## LiMn2HF4 in I4_1/amd, No. 141
r2SCAN+U results
ΔE_f: -2.33 eV/atom

## LiFeTiI6 in C2, No. 5
r2SCAN+U+rVV10 results
ΔE_f: -0.87 eV/atom

## La2MgAs2I2 in R-3m, No. 166
DFT-PBE results
ΔE_f: -1.29 eV/atom

## Na2Mn(SO4)F2 in C2221
DFT-r2SCAN results
ΔE_f: -2.20 eV/atom

## Ba4ZrV3O12 in P4mm
DFT-r2SCAN results
ΔE_f: -3.11 eV/atom

## orthorhombic Y2TiO5 in Pnma
DFT-HSE06 results
ΔE_f: -3.60 eV/atom

## PbLuAuSe3 in P-1, No. 2
rev-vdW-DF2 results
ΔE_f: -0.89 eV/atom

## Ca3NiMnO6 in R-3c, No. 167
DFT-r2SCAN results
ΔE_f: -2.59 eV/atom

## PtCOCl2 in I-4m2, No. 119
r2SCAN+D4 results
ΔE_f: -0.68 eV/atom

## Ca3Bi6Te2Cl8 in R-3m, No. 166
r2SCAN+rVV10 results
ΔE_f: -1.50 eV/atom

## Li5Fe3O8 in C2/m, No. 12
r2SCAN+U results
ΔE_f: -1.85 eV/atom

## CsRb2AuF4 in P-3m1
DFT-r2SCAN results
ΔE_f: -2.34 eV/atom